Computed values

Within MACE-MPA-0 (machine-learned potential), LuAP (LuAlO3) (R-3c, No. 167) is found to have a formation energy from the elements of -3.47 eV per atom. Ti2AlC MAX phase (P6_3/mmc, No. 194) was studied in r2SCAN meta-GGA, where its density of electronic states g(E) within roughly 0.2 eV on either side of the Fermi level equals 0.323 states/eV per atom. Within mTASK, zinc-blende ZnS (+1% [110] uniaxial strain) is found to have a calculated minimum vertical band gap of 4.078 eV. In the lab, unstrained ZnS (sphalerite, F-43m) shows a band gap of 3.6 eV. chalcopyrite CdSnP2 (I-42d) (+4.5% shear strain between [110] and [001]) was studied in HSE06 hybrid DFT (remark: without LO-TO splitting), where its highest Γ-point phonon frequency equals 354 cm^-1. L12-ordered Cu3Ag was studied in HSE06 hybrid DFT, where its formation energy from the elements equals 0.06 eV per atom. ordered In0.75Al0.25Sb (Pm, No. 6) (cell parameters taken from Ga3AlSb4) was studied in DFT (PBEsol), where its lowest zone-center optical phonon frequency (negative if imaginary) equals -31.31 cm^-1. MoIrPt8 (P4/m, No. 83) was studied in r2SCAN+SOC (remark: doubtful: it includes the strain energy of another functional's geometry), where its formation energy from the elements equals -0.13 eV per atom. Within r2SCAN meta-GGA, NbRhCo2 (P4/mmm, No. 123) is found to have a lowest zone-center optical phonon frequency (negative if imaginary) of 158.4 cm^-1, an e-ph resistivity at 300 K (I ∥ ab) of 10.36 μΩ-cm, a phonon resistivity ρph parallel to c at T = 300 K of 9.837 μΩ-cm, a λep of 0.211 and a conduction-electron mean free path at 300 K of 12.22 nm. MgIr3 (Imm2) (-2.25% biaxial strain in the (001) plane) was studied in r2SCAN meta-GGA, where its atomic volume equals 14.0 A^3/atom. Mg2CaBN3 (P6_3/mmc, No. 194) (ε_biax = -1% in the (0001) plane) was studied in MACE-MPA-0 (machine-learned potential), where its lowest zone-center optical phonon frequency (negative if imaginary) equals 62.30 cm^-1. Within PET-MAD-S 1.6 (machine-learned potential), V3Mo3Al2C4 (P3m1, No. 156) is found to have a compression modulus of 196 GPa. ZnNi2Sb (Fm-3m, No. 225) was studied in DFT-LDA, where its compression modulus equals 170 GPa. Ni3PtN (Pm-3m, No. 221) was studied in PBEsol+DMFT, where its maximum long-time d-shell magnetic moment in the paramagnetic phase equals 0.207 μ_B, its max. d-shell μ_inst equals 1.092 μ_B and its quasiparticle mass enhancement factor m*/mb equals 1.529. Rb2Zn2OSeS (Cm, No. 8) was studied in DFT (PBEsol), where its calculated band gap equals 2.04 eV. Within DFT (PBEsol), Mg4PbSiO8 (P3m1, No. 156) is found to have an atomic volume of 11.6 A^3/atom. Within r2SCAN meta-GGA, Sn3HgS4 (Cmmm, No. 65) is found to have a lowest zone-center optical phonon frequency (negative if imaginary) of -69.08 cm^-1.